We ran r²SCAN+rVV10 on the etch step (*N)SiF3 + HF(g) + HF(g) → *NH + HF(g) + SiF4(g) (HF breaking the last Si-N back bond, with a second HF as the proton's relay; once the site has reacted with 2 HF) on (0001)-oriented β-Si₃N₄ covered by OH and NH species at respective areal densities of 6.0 and 6.0 per nm² (1.50 nm² surface cell) (remark: not checked against measurements; the adsorbed state has already changed a bond; the surface is metastable, as it has a lower form) and found that its total adsorption energy of the two co-adsorbed reactants (negative for exothermic adsorption) is -1.23 eV.

We ran HSE06 on r²SCAN geometries on an O atom (bonded to 4 Zn; 3.47 Å from the defect) at interstitial H (charge +1; as a hydroxyl; nearest metals Zn at 2.3 Å, Zn at 2.3 Å, Zn at 2.4 Å, Zn at 2.6 Å and Zn at 2.9 Å) in Ga-Zn-O in the amorphous phase (Ga:Zn at. ratio 1:5) (remark: such values missed their lab check; a learned potential made the glass) and found that its ¹⁷O quadrupole coupling C_Q (eQV_zz/h) is -2.66 MHz.

We ran RPBE on r²SCAN+rVV10 geometries on a wurtzite-phase AlN(0001) layer between two platinum (111) contacts held at the same potential (8 cation planes thick, fcc Pt strained to fit the film, abrupt single-domain model, with 1/3 H added for each outermost cation at its top interface, at the top electrode) (remark: the same calculation in r2SCAN+rVV10 missed its lab check; an electrode reconstructed; includes any change in the interface's bonding) and found that its Φ_n(P away from electrode) − Φ_n(P toward electrode) is -0.01 eV.

When a substitutional Zn dopant adjacent to an interstitial Co atom (Zn_Si–Coᵢ) in diamond cubic Si (No. 227) (charge -1, spin 1, about C3v symmetry, nucleus: Zn with 4 Si at 2.30 to 2.43 Å and 1 Co at 2.40 Å, part of the defect, 2.4 Å from the atom with the most spin) is calculated with hybrid DFT (HSE06), the ⁶⁷Zn electric quadrupole coupling e²qQ/h is -23.3 MHz, the η_EFG is 0.00, the Voronoi spin population of the atom is 0.044 electrons, the p-orbital spin population in the atom's PAW sphere is 0.022 electrons and the d-orbital spin population in the atom's PAW sphere is -0.004 electrons.

We ran HSE06 on r²SCAN geometries on an O atom (bonded to 2 In and 1 Ga at 1.82 to 2.18 Å) in In-Ga-Zn oxide (amorphous, 2:1:2 metal atomic ratio) (quenched sample no. 6, free of defects) (remark: such values missed their lab check; a learned potential made the glass) and found that its ¹⁷O quadrupole coupling C_Q (eQV_zz/h) is 5.00 MHz.

We ran ωB97X-D3(BJ) on the gas-phase ligand-exchange reaction RuCl₄ + SiH₂I₂ → RuCl₃I + SiH₂ClI and found that its r_Si–Cl (new bond in product 2) is 2.04 Å, its BO_Mayer(Si–Cl) of the new bond in product 2 is 1.18 and its Hirshfeld atomic charge of Si in the second reaction product is 0.30 e.

We ran DFT (r2SCAN) on fluorine incorporated in place of oxygen in an amorphous oxide of In, Ga and Zn in the atomic ratio 3:1:1 (parent site O, CN = 4: Ga 1.87 Å, In 2.18 Å, In 2.25 Å, In 2.30 Å, Fermi level: CBM, references: ½F₂, ½O₂) (remark: a learned potential made the glass; not checked against measurements; one site in one model) and found that its E_f (q = +1) is -1.03 eV.

We ran harmonic transition-state theory on optB88-vdW//rev-vdW-DF2 on the reaction HfHCp(NH)Cl* → HfH(NH)Cl* + (Cp)* on Hf/N-terminated HfN(100) (remark: the same calculation in rev-vdW-DF2 missed its lab check on barriers; a much lower path may exist) and found that its log10 of the rate constant of the forward reaction in s⁻¹ at 200 °C is -2.6, its log10 of the rate constant of the forward reaction in s⁻¹ at 300 °C is 0.1, its log10 of the rate constant of the forward reaction in s⁻¹ at 400 °C is 2.1 and its common logarithm of the rate constant of the back reaction in s⁻¹ per site, at 300 °C and unit coverages is 2.5.

When thermal AB-cycle ALD of RuAl (A = Ru₃(CO)₁₂, B = Al(C₂H₅)₃) on Al/Ru-terminated RuAl(110) (doses: 10 Pa for 2 s then 100 Pa for 10 s, with 5 s purges) is calculated with a mean-field microkinetic model on rev-vdW-DF2 (worse than guessing on published processes) (remark: this model missed its lab check; growth from the precursor alone may be false; the model has no sink for the precursor's carbon, so any that stays limits growth; by-products leave only because the model's crowding weakens their binding; unlimited, CVD-like growth from an endless supply of gas, with solid C favoured), the net Al gain per ALD cycle at a substrate temperature of 400 °C is 160000 atoms/nm² and the net Ru gain per ALD cycle at a substrate temperature of 400 °C is 140000 atoms/nm².

We ran rev-vdW-DF2//r²SCAN+rVV10 on the etch step *AlF + *F → AlF2(g) (the Al is an adatom, and takes F from the terrace) on (111) surface of aluminum carrying 8.2 F per nm² on the terrace (1.10 nm² surface cell) (remark: not checked against measurements; includes a rearrangement of the surface; other bonds change too; the open-shell product is less sure) and found that its desorption energy (E_des) of the gas-phase product is 2.67 eV.

We ran BEEF-vdW on rev-vdW-DF2 geometries on an ordered monolayer of the carboxylic acid C8H8O2 (R-COOH → RCOO* + ½ H2, R = benzyl) on clean TiN(100) surface (grafting density 3.74 molecules/nm², 1 per simulation cell) (remark: this kind of calculation missed its lab check; such changes were mostly too negative) and found that its ΔΦ is 0.52 eV.

We ran ωB97M-V/SMD//B3LYP-D4 on H₃PO₄ attack on cluster-modeled low-k organosilicate (Si(CH₃)(OH)₂-OSiH₃) in water with Si-O bond rupture (associative pathway, 6 additional explicit waters, etchant concentration 1 mol/L) (remark: this method missed its lab check; the change with temperature is unreliable) and found that its largest free energy barrier at 80 °C measured from the reactants or any preceding minimum is 80.9 kJ/mol, its base-10 logarithm of the per-bond Eyring rate in s⁻¹ at 80 °C and an etchant concentration of 1 mol L⁻¹ is 0.9, its largest free energy barrier at 160 °C measured from the reactants or any preceding minimum is 97.5 kJ/mol and its base-10 logarithm of the per-bond Eyring rate in s⁻¹ at 160 °C and an etchant concentration of 1 mol L⁻¹ is 1.2.

When the reaction Co(CH3CH(CH2)NC(CH3)NCH(CH3)CH3)* → Co* + CH3CH(CH2)NC(CH3)NCH(CH3)CH3* on Co/Si-terminated CoSi(100) precovered with 15.4 Si per nm² (surface cell area 1.56 nm²) is calculated with harmonic transition-state theory on rev-vdW-DF2 (remark: this method missed its lab check on clean surfaces' barriers; the surface itself rearranges; the layer rearranges into a higher form than its reference, and a lower one may exist; the layer is metastable), the log10 of the rate constant of the forward reaction in s⁻¹ at 200 °C is 1.8, the log10 of the rate constant of the forward reaction in s⁻¹ at 300 °C is 3.7 and the log10 of the rate constant of the forward reaction in s⁻¹ at 400 °C is 5.0.

When a Zn atom (neighbours O at 1.96, 1.97 and 2.06 Å; H at 1.82 Å; nearest metal Ga at 2.97 Å; 1.82 Å from the defect) at an O vacancy with one H 2.5 Å away (charge -1; as H on metal; the missing O was bonded to 2 In, 1 Ga and 1 Zn; the metals nearest to the vacant site are In at 1.6 Å, Ga at 1.7 Å, Zn at 2.3 Å, In at 2.6 Å and In at 3.5 Å) in amorphous In-Ga-Zn oxide (In:Ga:Zn = 2:3:1) is calculated with DFT (r2SCAN) (remark: such values missed their lab check; a learned potential made the glass; metals trap two of the electrons, and in HSE06 such forms are almost never as stable as charge +1), the ⁶⁷Zn quadrupole coupling constant (C_Q) is 48.7 MHz and the quadrupolar asymmetry is 0.39.

We ran ωB97X-D3(BJ) on the reactant complex of the gas-phase reaction Si(CH3)2(N(CH3)2)2 + Si(OH)3(Si(OH)3) → Si(CH3)2(N(CH3)2)(Si(OH)3) + Si(OH)3(N(CH3)2) (singlet; second reactant: a molecular model of an oxygen vacancy, which is an Si-Si bond; surface modeled: silica) and found that its Si–N distance (bond broken in the reaction) is 1.75 Å, its Mayer bond order (MBO) of the Si–N bond cleaved during the reaction is 0.96, its scissile Si–Si bond distance is 2.33 Å, its Mayer index for the Si–Si bond that undergoes scission is 0.89, its Si–Si distance (bond formed in the reaction) is 4.38 Å and its MBO(Si–Si) for the bond made in the reaction is 0.00.

We ran ωB97X-D3(BJ) on an intermediate of the gas-phase ligand exchange GaH(CH3)2 + AlH3 → GaH2(CH3) + AlH2(CH3) (singlet, with both the old and the new bonds) and found that its Al–C distance (bond formed in the reaction) is 2.11 Å and its Al-C MBO (bond formed on reaction) is 0.64.

When O on F's site in CaF2 (Fm-3m) (net spin 1 μB at charge 0 and 0 μB at charge -1) is calculated with r²SCAN + one-dimensional multiphonon theory with HSE06 coupling (remark: the carrier changes its orbital on the way; from an extrapolated curve; other routes probably dominate; such values missed their lab check badly, and real capture can be far faster), the direct NMP hole capture cross section, 300 K, charge state -1 is 4.9e-17 cm².

When the reaction O-H* + HfCl4 → O-HfCl3* + HCl (first ligand exchange) on hydroxylated monoclinic HfO₂(-111), with 2.3 terminal OH, 2.3 bridging OH and 2.3 H₂O per nm² (1.31 nm² supercell) is calculated with r²SCAN+rVV10 (remark: other bonds change too), the d(Hf–O) of the new bond in the product is 2.05 Å.

We ran HISS on substitutional C on the O site (C_O) in sapphire (Al₂O₃) (M_tot = 0 μ_B at q = +6, M_tot = 1 μ_B at q = +5, metastable state at q = +6) (remark: it has rearranged away from the named sites; one charge is never the lowest (negative U); the same atoms are lower as another defect; an unsure charge correction; such values missed their lab check) and found that its E_em^vert (e⁻ capture, initial q = +6) is 5.16 eV and its vertical photoionisation energy for hole release from charge state +6 is 4.29 eV.

We ran r²SCAN+rVV10 on aniline adsorbed on hydroxylated MgO(111), with 13.1 bridging OH per nm² (intact molecule, surface coverage 1.09 nm^-2) and found that its net Bader charge of the adsorbate is 0.00 e and its VL shift upon adsorption is 0.77 eV.

We ran r²SCAN + harmonic transition-state theory on P diffusing interstitially in cubic Mo-Al compound Mo₃Al (No. 223) (remark: not checked against measurements; most of the impurity would be trapped at vacancies, so a measured diffusivity would be lower) and found that its log10 diffusivity (m²/s, T = 100 °C) is -10.0, its log10 diffusivity (m²/s, T = 400 °C) is -8.5, its log10 diffusivity (m²/s, T = 800 °C) is -7.9, its diffusion activation energy Q (from the slope of the Arrhenius plot at 400 °C) is 0.24 eV and its base-10 logarithm of the Arrhenius prefactor for diffusion in m²/s at 400 °C is -6.8.

When substitutional Pd on the Al site (Pd_Al) in monoclinic yttrium aluminum nitride (YAl₃N₄) (No. 8) (ordered compound, not a random alloy, Wyckoff site 2a, 4 × N at d_avg = 1.95 Å) is calculated with DD-RSH-CAM, the zero-phonon transition energy for electron capture by the q = 0 defect is 2.33 eV, the lattice reorganization energy λ (e⁻ capture, initial q = 0) is 0.68 eV, the ⟨ħω⟩ (e⁻ capture, initial q = 0) is 75 meV, the Huang–Rhys factor (lower bound) for electron capture in the 0 charge state is 9.2, the configuration-coordinate crossing-point barrier for electron capture by the 0 charge state is 0.99 eV and the PL peak position for radiative electron capture by the 0 charge state is 1.65 eV.

We ran DFT-PBEsol on antipolar orthorhombic Pbca Hf₀.₅Zr₀.₅O₂ with cation fractions of 12.5% yttrium and 6.25% molybdenum (zero pressure, one Hf₁₃Zr₁₃Y₄Mo₂O₆₄ SQS) (remark: not checked against measurements) and found that its calculated band gap E_g (counting any defect levels) is 1.84 eV.

We ran ωB97X-D3(BJ) on the protonolysis reaction BH(CH₃)₂(g) + H₂(g) → BH₂CH₃(g) + CH₄(g) and found that its activation entropy at 298 K and 1 bar relative to the separated reactants on the singlet surface is -128.4 J/(mol K) and its zero-point energy correction to the activation enthalpy from separated reactants (singlet pathway) is 24.5 kJ/mol.